Calculated properties

At the DFT-HSE06 level, ordered RuPSe0.5S0.5 (P2_1) shows a density of 6.772 g/cm³ and a mean distance to the nearest neighbour of 2.292 Å.

According to MACE-MPA-0 (machine-learned potential), CTaV2 (Cmcm) has a lowest optical phonon at the zone centre (negative if imaginary) of 88.62 cm⁻¹.